We ran CCSD(T) with measured sublimation enthalpies on the reaction RuOF4(g) + 1/2 CH3CH(CH3)OH(g) → Ru(s) + 3/2 CF2O(g) + 3/2 H2(g) + HF(g) and found that its reaction enthalpy ΔH at T = 298 K is -3.41 eV.